r²SCAN+rVV10 gives a bilayer of GaSe-type In2SSe (S-In-In-Se from the bottom) on InSe in AbbA CbbC stacking (registry given bottom first, anions in caps, strained to a shared lattice constant a) (remark: not checked against measurements) a valence band maximum relative to the vacuum above (at 0.15 of the way from Γ to K) of -5.917 eV, a share of the valence band maximum on layer 1 from the bottom of 58 %, a share of the valence band maximum on layer 2 from the bottom of 42 %, a conduction band minimum relative to the vacuum above (at Γ) of -4.401 eV, a share of the conduction band minimum on layer 1 from the bottom of 23 % and a share of the conduction band minimum on layer 2 from the bottom of 77 %.
HSE06 on r²SCAN geometries gives an O atom (bonded to 2 Ga and 1 Zn; to 2 Ga and 2 Zn without the defect; 2.67 Å from the defect) at an O vacancy holding two H (charge 0; as two H on metals; the missing O was bonded to 2 Ga and 1 Zn; nearest metals Ga at 1.7 Å, Zn at 2.6 Å, Ga at 2.6 Å, Ga at 3.1 Å and Ga at 3.1 Å) in amorphous oxide with a metal composition of In:Ga:Zn = 1:2:1 (remark: such values missed their lab check; a learned potential made the glass; includes a lasting rearrangement of the glass) a quadrupole coupling C_Q of ¹⁷O of -4.38 MHz.
PBEsol on HSE06 geometries gives a vacancy on the O sublattice adjacent to a Ti-on-Zr substitution in monoclinic ZrO2 (charge -1, spin 1/2, on the O site with 3 Zr at a mean 2.09 Å, about C1 symmetry, nucleus: Zr with 6 O at 2.04 to 2.29 Å, 3.36 Å from the atom with the most spin) (remark: not checked against measurements; the sign means little, as η is near 1) a quadrupole coupling eQVzz/h of ⁹¹Zr of 31.1 MHz.
HSE06-D3(BJ)//r²SCAN+rVV10 gives the reaction Si-H* + Y(MeCp)3 → Si-Y(MeCp)2* + MeCpH (ligand exchange on a hydrogen-ended surface) on Si(100)-2×1 slab with the dangling bond of every dimer atom saturated by one H (cell area 1.18 nm²) (remark: its k-points omit Γ, so the gap may be too wide) a calculated gap of the thin slab with its surface states (before the step) of 2.12 eV, a highest occupied level of the slab (before the step, relative to vacuum) of -5.50 eV, a lowest unoccupied level of the slab (before the step, relative to vacuum) of -3.38 eV, a calculated gap of the thin slab with its surface states (at the transition state) of 2.10 eV, a calculated gap of the thin slab with its surface states (after the step, with any gaseous product gone) of 2.10 eV and a highest occupied level of the slab (after the step, with any gaseous product gone, relative to vacuum) of -4.57 eV.
LDA on r²SCAN+rVV10 geometries gives a free-standing (001) film of 6 cation layers cut from polar orthorhombic (Pca21) HfO2 (polar axis c, 1×2 cell, with 1 × (O²⁻ added on the positive face and O²⁻ taken off on the negative face) per 52 Å² cell) (remark: not checked against measurements; it may have no barrier to the lower form; only metastable) a surface energy (mean of both faces) of 2.22 J/m2, an energy relative to the bulk monoclinic (P21/c) phase of 654.4 meV per cation and a vacuum level at the polarization's positive face minus that at its negative face of -0.49 eV.
RPBE at r²SCAN's lattice gives a N-on-O substitution in MgO (Cs-symmetric defect, net charge +4) a mean distance from N to 2 O neighbours (for the defect's N) of 1.415 Å.
ωB97M-V/SMD//B3LYP-D4 gives the second intermediate in the aqueous cleavage of the Ge-Ge bond of GeH2-Ge on an edge of a ten-atom cage cut from germanium and capped with H, as on a (100) face (a cluster model of germanium) by water (3 further explicit waters, in pure water, direct path with no adduct; at this point: with the bond broken and a new group on the center) an intrinsic atomic orbital charge on the central Ge of 0.67 e, an intrinsic atomic orbital charge on the leaving Ge of -0.35 e and a Ge-O Wiberg bond order (new bond) of 0.59.
r²SCAN on r²SCAN+rVV10 geometries predicts that one Ar atom in amorphous Y2Si2O7 (at one cell's lowest site, centred 2.52 Å from the nearest atom of the undisturbed glass, closest contact Ar to O 2.70 Å) (remark: not checked against measurements; a learned potential made the glass) has a solution energy (from the free gas, negative if bound) of 0.71 eV.
DFT (PBEsol) predicts that an isolated Ta adatom on Au(111) under 3% biaxial compressive strain (remark: the same calculation in r2SCAN+rVV10 missed its lab check on metal adatoms; the adatom is metastable, as it's lower once it enters or rearranges the surface; functionals disagree on its spin) has an adsorption energy from the free atom (negative if bound) of -4.956 eV.
optB88-vdW//rev-vdW-DF2 predicts that the reaction Sc(acac)3(g) + SiH2Cl2(g) → ScSi(s) + 9/4 CH3C(O)CHCCH2(g) + 15/4 CO(g) + 15/4 H2(g) + 2 HCl(g) (acac: acetylacetonate) (remark: this method missed its lab check, putting depositions too far uphill) has an electronic reaction energy of 16.34 eV, a reaction free energy with each gas at 1 bar (200 °C) of 8.07 eV, a reaction free energy with each gas at 1 bar (300 °C) of 6.61 eV and a reaction free energy with each gas at 1 bar (400 °C) of 5.15 eV.
r²SCAN+rVV10 gives initially bare 4H-SiC(11-20), after adsorbing 3.7 HCl per nm² (1.07 nm² cell) a mean Bader charge (added Cl bonded to 1 Si) of -0.79 e and a mean Cl-Si bond length (added Cl bonded to 1 Si) of 2.078 Å.
DFT (r2SCAN) gives antipolar orthorhombic (Pbca) HfO2 with La on 6.25% of the cation sites, compensating vacancies on 1.56% of the O sites and uncompensated vacancies on 1.56% of the O sites (stress-free, one quasi-random Hf30La2O62 cell) (remark: not checked against measurements) an energy relative to the polar Pca21 phase of -9.3 meV per formula unit.
ωB97M-V/SMD//B3LYP-D4 gives the Si–Si cleavage step in silicon wet etching by aqueous HF with H3O⁺ (cluster model SiF3-SiH3) (3 extra explicit H2O, [preassociated etchant] = 1 M, associative mechanism) (remark: this method missed its lab check) a Gibbs energy barrier at 25 °C (largest rise from the reactants or any minimum reached first) of 135.5 kJ/mol and a log10 of the Eyring rate per bond in s⁻¹ (25 °C, 1 mol/L of preassociated etchant) of -11.0.
PBE0-D3(BJ)//ωB97X-D3(BJ) gives the gas-phase protolysis Sn(CH3)2F2 + HF → Sn(CH3)F3 + CH4 (remark: the same calculation in ωB97M-V missed its lab check on activation energies) an activation enthalpy at 298 K (from separated reactants, singlet path) of 88.0 kJ/mol.
optB88-vdW//rev-vdW-DF2 predicts that the reaction CCHCHCCHC* → CCHCHC* + CHC* on Al/Ru-terminated RuAl(110) (remark: the same calculation in rev-vdW-DF2 missed its lab check) has an activation barrier from the adsorbed reactant of 1.12 eV.
PBEsol ΔSCF on HSE06 geometries gives an added Ge atom (bonded to 3 N at 2.02 to 2.06 Å; 0.6 Å into the GaN from the interface at the Ga face (0001) of GaN) at a Ga dangling bond (backed by three N) with Ge in place of the Ga (charge 0; 0.6 Å into the GaN from the interface at the Ga face (0001) of GaN) in a stack of Al2SiO5 on (0001) GaN (remark: atoms' shifts narrowly missed their lab check; one small model of the interface) a difference of the Ge 2p binding energy from that of gaseous GeH4 (the solid's counted from the valence band maximum of GaN, and the gas's from the vacuum level) of -8.29 eV.
r²SCAN+rVV10 predicts that lanthanum-substituted HfO2 in the polar oIII phase (Pca2_1, 12.5 cat.% dopant aggregated on neighboring cation sites, compensated by V_O on 3.12% of the O sublattice) (zero stress, Hf28La4O62 supercell, lowest-energy unconstrained polarization switching path found for 32 formula units) (remark: not checked against measurements; the polar phase is strongly distorted) has a switching barrier of 7.6 meV per formula unit.
r²SCAN ΔSCF gives a vacancy on the As sublattice adjacent to a Be-on-Ga substitution in CuAu-I ordered InGaAs2 (In and Ga in alternate (001) planes (the real alloy is mostly random), charge 0, atom: As with 1 Be at 2.21 Å, 1 Ga at 2.46 Å and 2 In at 2.62 Å, 2.2 Å from the defect) (remark: such values missed their lab check; one k-point can split like atoms by about 0.3 eV) a core-level As 3d binding-energy shift (relative to the perfect crystal) of -0.19 eV, an initial-state part of the As 3d shift (relative to the perfect crystal) of -0.28 eV and a final-state (screening) part of the As 3d shift (relative to the perfect crystal) of 0.09 eV.
hybrid DFT (HSE06) gives a native O interstitial adjacent to a native O interstitial in InGaZnO4 (space group P2/m, no. 10) (cation-ordered cell, M = 0 μB at charge +2, M = 1 μB at charge +1, metastable structure in charge state +2) (remark: a lower electronic state was found; one charge is never the lowest (negative U); the pair isn't bound at some charges; one vibration describes it poorly; such values missed their lab check) a Huang Rhys factor (charge +2, from the geometry of charge +1) of 35, an effective phonon energy (charge +2, along the +2/+1 configuration coordinate) of 32 meV and an effective phonon energy (charge +1, along the +2/+1 configuration coordinate) of 35 meV.
rev-vdW-DF2 gives subsurface interstitial C under the Ti(0001) surface (1.9 C atoms/nm², most stable site 2.15 to 4.3 Å deep) (remark: magnetic, but relaxed without spin) a height of C above the clean surface's top atoms of -3.32 Å, a distance from C to the nearest Ti of 2.09 Å and a Bader charge of C of -2.00 e.
PBEsol ΔSCF on r²SCAN+rVV10 geometries predicts that a surface Al atom (bonded to 3 O, and to Cl of the adsorbate; 0.1 Å below the adsorbate-free surface's top heavy atom) beside reacted SiMe3Cl (split into C3H9Si (on O) and Cl (on Al)) on bare amorphous Al2O3 substrate (at a coverage of 0.90/nm²) (remark: its lab check passed, but had no case like this; one small patch, and a learned potential made the glass; its calibration, in a metal, may not carry over; other products may be lower) has a core-level Al 2p3/2 binding energy (from the vacuum level of the adsorbate-free surface, calibrated to one measured line) of 79.82 eV.
DFT (r2SCAN) gives BeSe (space group F-43m, no. 216) (stretched along [111], otherwise unconstrained) a Young's modulus (at small strain) of 163 GPa.
DFT (r2SCAN) predicts that an O atom (of a hydroxyl; neighbours In at 2.13 Å (which has 6 O), In at 2.29 Å (6 O), In at 2.31 Å (5 O); H at 0.989 Å; 0.99 Å from the defect) at interstitial H (charge +1; as a hydroxyl; nearest metals In at 2.3 Å, In at 2.6 Å, In at 2.7 Å, In at 2.7 Å and Ga at 3.0 Å) in amorphous InGaO_x (In/Ga = 2/1) (remark: not checked against measurements; a learned potential made the glass; without the cell's charged background, about 0.2 eV higher per unit of positive charge; with the core hole its sign may differ) has an initial-state O 1s binding-energy shift (relative to its element's mean in the defect-free film) of 0.50 eV and an initial-state O 1s binding-energy shift (relative to the same atom without the defect) of 0.89 eV.
r²SCAN+rVV10 predicts that the reaction Ta-O-H* + GaMe3 → Ta-O-GaMe2* + CH4 (next cycle's ligand exchange; following O-H* + TaCl5 → O-TaCl4* + HCl and then O-TaCl4* + H2O → O-TaCl3(OH)* + HCl and then O-TaCl3(OH)* + H2O → O-TaCl2(OH)2* + HCl and then O-TaCl2(OH)2* + H2O → O-TaCl(OH)3* + HCl and then O-TaCl(OH)3* + H2O → O-Ta(OH)4* + HCl; the grafted Ta is bonded to one O and one OH of the surface) on (101)-oriented alpha-cristobalite SiO2 with a silanol number of 4.9 OH/nm2 (all single silanols) (cell area 1.63 nm²) (remark: other bonds change too) has a H-C distance at the transition state (a bond that the reaction forms) of 1.43 Å, a Ga-O distance at the transition state (a bond that the reaction forms) of 3.04 Å, a O-H distance at the transition state (a bond that the reaction breaks) of 1.20 Å, a Ga-C distance at the transition state (a bond that the reaction breaks) of 2.20 Å and a lower bound on the transition state's imaginary frequency of 916 cm-1.